crystal & symmetry & case & method & remark & result \\
\hline
LiZrPd2 & P63/mmc & - & vdW-DF-cx & - & density of states within about 0.2 eV of the Fermi level 0.499 states/eV per atom \\
ZrFeZn$_5$ & P4/mmm & - & TM & - & density of states within about 0.2 eV of the Fermi level 0.608 states/eV per atom; spin polarisation near the Fermi level -33.03 %; largest spin moment on one atom 2.276 μB \\
Mn$_8$Ge & I4/mmm & using the Co$_8$Ge cell parameters & DFT-PBEsol & - & density of states within about 0.2 eV of the Fermi level 1.209 states/eV per atom \\
UBi$_2$ & P4/nmm & - & DFT-PBEsol & not the ground state & density of states within about 0.2 eV of the Fermi level 2.939 states/eV per atom; spin polarisation near the Fermi level 84.66 %; shear modulus (Hill average) 26.11 GPa; Young's modulus (Hill average) 69.84 GPa; elastic constant C11 102.0 GPa; elastic constant C12 87.52 GPa \\
Sn$_3$Si$_2$ & Imma & - & AM05 & - & density of states within about 0.2 eV of the Fermi level 0.059 states/eV per atom \\
Ta$_6$PdPt & Pm-3 & - & OFR2 & - & density of states within about 0.2 eV of the Fermi level 1.050 states/eV per atom \\
Hf1 Nb1 O4 & #119 & - & r²SCAN+rVV10 & - & density of states within about 0.2 eV of the Fermi level 0.841 states/eV per atom \\
WRe$_2$S$_6$ & P-6m2 & - & r²SCAN+D3(BJ) & - & density of states within about 0.2 eV of the Fermi level 0.689 states/eV per atom \\
CdHgTe$_2$ & P4/mmm & - & r²SCAN+D3(BJ) & - & density of states within about 0.2 eV of the Fermi level 0.441 states/eV per atom; mean Fermi velocity 6.192 10⁵ m/s \\
ZrNiGa & P6$_3$/mmc & - & optB88-vdW & - & density of states within about 0.2 eV of the Fermi level 0.954 states/eV per atom \\
Zr$_5$In$_2$Pb & I4/mmm & - & TM & - & density of states within about 0.2 eV of the Fermi level 0.887 states/eV per atom \\
Re$_2$VS$_4$Te$_2$ & P3m1 & - & optPBE-vdW & - & density of states within about 0.2 eV of the Fermi level 0.665 states/eV per atom; spin polarisation near the Fermi level -10.28 %; largest spin moment on one atom 0.748 μB \\